formula, symmetry, case, method, result
Ba5Pd2Bi, Fmmm, -, hybrid DFT (HSE06), density of states within about 0.4 eV of the Fermi level 0.707 states/eV per atom
Hf4Pd2Ag3Au3, I4mm, -, optPBE-vdW, density of states within about 0.4 eV of the Fermi level 0.407 states/eV per atom; energy of mixing from Hf2PdAu3 and Hf2PdAg3 in the P4mm structure -3.819 meV/atom
Nb4W3, R-3m, "Ta substituting for Nb (next to 5 Nb and 3 W), 1 in 16", DFT-PBEsol, density of states within about 0.4 eV of the Fermi level 0.831 states/eV per atom
tetragonal CeNi2Si2, "I4/mmm, #139", -, rev-vdW-DF2, density of states within about 0.4 eV of the Fermi level 1.815 states/eV per atom
tetragonal YSi3, "I4/mmm, #139", -, r2SCAN-L, density of states within about 0.4 eV of the Fermi level 0.371 states/eV per atom
MnAl12, Im-3, "W substituting for Mn, 1 in 4", rev-vdW-DF2, density of states within about 0.4 eV of the Fermi level 0.310 states/eV per atom
tetragonal V4CrMn, "P4/mmm, #123", "neutral Cr-on-vanadium antisite defect (Cr(V)) (next to 4 Cr, 1 Mn and 9 V), 24-atom cell", HISS, density of states within about 0.4 eV of the Fermi level 0.560 states/eV per atom
cubic Mg2ZrRh, "F-43m, #216", -, r2SCAN+SOC, density of states within about 0.4 eV of the Fermi level 0.832 states/eV per atom
rhombohedral Hf2Te3, "R-3, #148", "neutral N interstitial (N(i)), 30-atom cell", DFT (r2SCAN), density of states within about 0.4 eV of the Fermi level 0.405 states/eV per atom
tetragonal Ni5SbGe2S8, "P-42m, #111", middle pair, DFT (r2SCAN), density of states within about 0.4 eV of the Fermi level 0.715 states/eV per atom
tetragonal Mg2Pd9In, "P4/mmm, #123", -, r2SCAN+SOC, density of states within about 0.4 eV of the Fermi level 0.789 states/eV per atom
tetragonal MgYSc4, "P4/mmm, #123", "La on the Y site (LaY), 1 in 4", DFT-PBEsol, density of states within about 0.4 eV of the Fermi level 1.534 states/eV per atom
monoclinic ordered Sn0.4Si0.1Ge0.5, "Cm, #8", -, DFT (r2SCAN), density of states within about 0.4 eV of the Fermi level 0.060 states/eV per atom
hexagonal La5Sn3O, "P63/mcm, #193", "Si on the Sn site (SiSn), 1 in 12", DFT (r2SCAN), density of states within about 0.4 eV of the Fermi level 0.552 states/eV per atom
monoclinic GaB3N2P2, "Cm, #8", -, r2SCAN+rVV10, density of states within about 0.4 eV of the Fermi level 0.104 states/eV per atom
monoclinic La2CoGe2, "C2/m, #12", "neutral Co-on-Ge antisite defect (CoGe) (9-fold site), 30-atom cell", BEEF-vdW, density of states within about 0.4 eV of the Fermi level 0.929 states/eV per atom; spin polarisation near the Fermi level -4.65 %; net spin moment of the cell 0.927 μB; largest spin moment on one atom 0.923 μB
monoclinic Pt5Ag3, "Cm, #8", -, vdW-DF, density of states within about 0.4 eV of the Fermi level 0.755 states/eV per atom
tetragonal ordered Ru2ZnSn0.5Ge0.5, "P4/mmm, #123", -, rev-vdW-DF2, density of states within about 0.4 eV of the Fermi level 0.907 states/eV per atom
tetragonal Y4InSe3, "I4/mmm, #139", "P on the Se site (PSe) (site 2 of 2), 1 in 15", DFT-PBEsol, density of states within about 0.4 eV of the Fermi level 0.314 states/eV per atom
half-Heusler ErPdSb, -, -, hybrid DFT (HSE06), density of states within about 0.4 eV of the Fermi level 0.032 states/eV per atom; spin polarisation near the Fermi level 12.04 %; largest spin moment on one atom 3.019 μB
HfZnGa2, P4/mmm, -, DFT (r2SCAN), density of states within about 0.4 eV of the Fermi level 0.246 states/eV per atom
rhombohedral Al4Hf2ZrC6, "R-3m, #166", "Zn on the Al site (ZnAl) (site 1 of 2), 1 in 16", DFT (r2SCAN), density of states within about 0.4 eV of the Fermi level 0.155 states/eV per atom
tetragonal TiTa2Nb5, "I4/mmm, #139", -, r2SCAN+SOC, density of states within about 0.4 eV of the Fermi level 1.464 states/eV per atom
Zr4AlC3, P63/mmc, "neutral C vacancy (site 2 of 2), 48-atom cell", DFT-PBEsol, density of states within about 0.4 eV of the Fermi level 0.334 states/eV per atom